At the r2SCAN level, Ga<sub>4</sub>HgP<sub>4</sub>Se (space group R3m) (at 600 K) shows an a-axis lattice thermal conductivity of 2.8 W m⁻¹ K⁻¹, a lattice thermal conductivity κ<sub>l</sub> in the b direction of 2.8 W m⁻¹ K⁻¹ and a lattice thermal conductivity along the c axis of 0.75 W m⁻¹ K⁻¹.
At the r2SCAN level, La<sub>2</sub>SiO<sub>5</sub> (space group P2<sub>1</sub>/c) (at 600 K) shows a κ<sub>lat</sub> of 1.3 W m⁻¹ K⁻¹, a lattice thermal conductivity κ<sub>pure</sub> of isotopically pure material of 1.3 W m⁻¹ K⁻¹, a lattice thermal conductivity κ<sub>L</sub> for 100 nm grains of 1.2 W m⁻¹ K⁻¹, a thermal diffusivity due to phonons of 0.52 mm²/s, an isochoric heat capacity per unit volume of 2.57 MJ/(m³ K) and an anharmonic phonon linewidth as a percentage of phonon frequency (weighted by heat capacity) of 7.7.